First-principles data

Formula, System, Method, Remark, Electron-impact TICS at 10 eV [Å²], Electron-impact TICS at 12 eV [Å²], Electron-impact TICS at 15 eV [Å²], Electron-impact TICS at 20 eV [Å²], Electron-impact TICS at 30 eV [Å²], Electron-impact TICS at 50 eV [Å²]
gaseous AsI, name: arsenic monoiodide, binary-encounter-Bethe (BEB) theory on Hartree-Fock orbitals with an ωB97M-V threshold, not checked against measurements, 0.457, 1.42, 3.44, 5.87, 8.45, 9.68
gaseous SiHFCl, name: chlorofluorosilyl radical, binary-encounter-Bethe (BEB) theory on Hartree-Fock orbitals with an ωB97M-V threshold, not checked against measurements, 0.0934, 0.307, 0.870, 2.33, 4.63, 6.55